compound; symmetry; functional; ΔHf [eV per atom]; lab value
TeI; R-3m; optB86b-vdW; -0.07; TeI (α, P-1): formation enthalpy -7.95 kJ/mol (298.15 K, vapour pressure)
tetragonal potassium lithium lanthanum fluoride KLi2LaF6; P4/mmm, no. 123; r²SCAN; -3.64; -
triclinic KAu(IO3)4; P1, no. 1; r²SCAN+rVV10; -0.51; -
tetragonal Cs2Ti2GeO7; P-42_1m, no. 113; r²SCAN+rVV10; -2.66; -
Hf2AlN MAX phase; -; r²SCAN; -1.17; -
rhombohedral GaBr3Cl6; R-3, no. 148; rev-vdW-DF2; -0.52; -
rhombohedral lead arsenide PbAs3; R-3m, no. 166; r²SCAN+rVV10; -0.04; -
tetragonal rubidium tetrafluoroborate (RbBF4); I-42m, no. 121; r²SCAN+rVV10; -3.25; RbBF4 (Pnma): formation enthalpy -1880 kJ/mol, or -3.247 eV/atom
tetragonal intermetallic Cs2Rh2AuBi2; I4/mmm, no. 139; r²SCAN; -0.34; -
orthorhombic Ac2SnTe4Se3; Cmcm, no. 63; r²SCAN+rVV10; -1.26; -
CuIn3; P4/mmm; r²SCAN; 0.06; -
tetragonal magnesium ruthenium hydride Mg2RuH6; I4/m, no. 87; r²SCAN; -0.40; -
rhombohedral BiSc(BO3)2; R-3, no. 148; r²SCAN; -2.63; -
tetragonal scandium zirconium antimonide Sc3ZrSb2; I4/mmm, no. 139; PBEsol; -0.82; -
tetragonal beryllium imide (BeNH); P4/nmm, no. 129; r²SCAN+rVV10; -0.90; -
orthorhombic Sr2SnSe3S; Ama2, no. 40; r²SCAN+rVV10; -1.59; -